LDA gives a (100) slab of TiMo2Ga2 in P4/mbm, No. 127 (13.3 Å film) a density of electronic states g(E) within roughly 0.2 eV on either side of the Fermi level of 0.734 states/eV per atom.
HSE06 predicts that a (10-10) slab of HfAgZn in P-62m, No. 189 (6.7 Å film) has a density of electronic states g(E) within roughly 0.2 eV on either side of the Fermi level of 0.532 states/eV per atom.
OFR2 predicts that the (001) surface of LaIrAl2 in Cmcm (11.0 Å film) has a density of electronic states g(E) within roughly 0.2 eV on either side of the Fermi level of 0.613 states/eV per atom.
HSE06 gives a (110) slab of Ti2Ag5 in I4/mmm, No. 139 (6.1 Å film) a density of electronic states g(E) within roughly 0.2 eV on either side of the Fermi level of 0.664 states/eV per atom.
r²SCAN+SOC gives a (101) slab of V8Ru in I4/mmm, No. 139 (8.4 Å film) a density of electronic states g(E) within roughly 0.2 eV on either side of the Fermi level of 1.179 states/eV per atom.
r²SCAN predicts that a (10-11) slab of Sc2Hf3N4 in P-3m1, No. 164 (8.1 Å film) has a density of electronic states g(E) within roughly 0.2 eV on either side of the Fermi level of 0.395 states/eV per atom.
HSE06 predicts that In4GaTe3Se2 in R3m, No. 160 (remark: doubtful) has a density of electronic states g(E) within roughly 0.2 eV on either side of the Fermi level of 0.331 states/eV per atom.
rev-vdW-DF2 predicts that a (100) slab of La2Ru2Al in Immm, No. 71 (4.0 Å film) has a density of electronic states g(E) within roughly 0.2 eV on either side of the Fermi level of 0.881 states/eV per atom.
optB86b-vdW gives a (10-10) slab of YPd2Sn in P63/mmc, No. 194 (11.8 Å film) a density of electronic states g(E) within roughly 0.2 eV on either side of the Fermi level of 0.508 states/eV per atom.
LDA gives a (100) slab of Ag4Al5 in I4/mmm, No. 139 (12.8 Å film) a density of electronic states g(E) within roughly 0.2 eV on either side of the Fermi level of 0.338 states/eV per atom.
PBEsol predicts that a (10-10) slab of MgScGa in P-62m, No. 189 (6.0 Å film) has a density of electronic states g(E) within roughly 0.2 eV on either side of the Fermi level of 1.094 states/eV per atom.
PBEsol gives a (110) film of HfTa2Mn3 (about 9 Å thick) a density of electronic states g(E) within roughly 0.2 eV on either side of the Fermi level of 0.925 states/eV per atom, a spin polarization around the Fermi energy of -33.81 % and a largest atomic spin magnetic moment of 1.691 μ_B.
MS0 gives a (100) slab of HfZrCoSi2 in I-4m2, No. 119 (3.8 Å film) a density of electronic states g(E) within roughly 0.2 eV on either side of the Fermi level of 0.408 states/eV per atom, a spin polarization around the Fermi energy of 6.18 % and a largest atomic spin magnetic moment of 1.191 μ_B.
r²SCAN+SOC gives YCu2Si2 in I4/mmm, No. 139 a density of electronic states g(E) within roughly 0.2 eV on either side of the Fermi level of 0.223 states/eV per atom.
r²SCAN gives a (100) slab of Sc4AsS3 in I4/mmm, No. 139 (13.1 Å film) (remark: doubtful) a density of electronic states g(E) within roughly 0.2 eV on either side of the Fermi level of 0.559 states/eV per atom.
PBEsol predicts that a (010) slab of Ti3Ir2NiIn2Al in Amm2, No. 38 (6.3 Å film) has a density of electronic states g(E) within roughly 0.2 eV on either side of the Fermi level of 1.073 states/eV per atom.